Compound, Symmetry, System, Theory, Remark, Result
KFeFCl2, P4/mmm, "Cs-on-K substitution, 1 of 6 replaced", r2SCAN+rVV10, -, total magnetization of the cell 0.000 μB; largest local magnetic moment (spin contribution) 3.435 μB
NbNiAs, -, "slab model of the (100) surface, approximately 9 Å thick, with Sb on the outermost As sites", DFT-PBEsol, -, vacuum work function 4.7 eV
DyAu2In, Fm-3m, -, PBEsol+SOC, -, magnetic moment per atom 1.2 μ_B/atom
Ru2CoAg, P3m1, "(11-20) surface, 8.1 Å film", AM05, doubtful: it includes the strain energy of another functional's geometry, surface formation energy 2.6 J/m^2